We ran r2SCAN meta-GGA on the neutral Zn vacancy (4-fold site) in P3 Rb1 Zn4 [#166] (supercell size: 32 atoms) and found that its mean outward shift of the defect site's first shell of neighbours is 0.028 Å and its largest shift of a host atom is 0.362 Å.